r2SCAN predicts that Mg₃Rh₄B₂ (P2/m) has a r2SCAN resistivity of a square wire of width 8 nm at room temperature, including any spin-orbit correction of 30.1 μΩ-cm, a τ_Drude (300 K, r2SCAN, SOC-corrected where applicable) of 21.2 fs, an electrical resistivity due to phonon scattering at 77 K in the Ziman approximation, using r2SCAN with any correction for spin-orbit interaction of 2.10 μΩ-cm, an unscreened plasma frequency (r2SCAN, spin-orbit corrected where applicable) of 3.92 eV, a phonon-limited TCR at room temperature (r2SCAN, including any SOC correction) of 0.388 % per K and an electrical resistivity anisotropy ratio (max/min) of 1.21.
r2SCAN predicts that Tc4Al3 (I4/mmm) has a r2SCAN resistivity of a square wire of width 8 nm at room temperature, including any spin-orbit correction of 30.7 μΩ-cm, a τ_Drude (300 K, r2SCAN, SOC-corrected where applicable) of 20.0 fs, an electrical resistivity due to phonon scattering at 77 K in the Ziman approximation, using r2SCAN with any correction for spin-orbit interaction of 2.49 μΩ-cm, an unscreened plasma frequency (r2SCAN, spin-orbit corrected where applicable) of 3.26 eV, a phonon-limited TCR at room temperature of 0.390 % per K and a resistivity along the most resistive direction divided by that along the least resistive (r²SCAN, any spin-orbit correction included) of 5.20.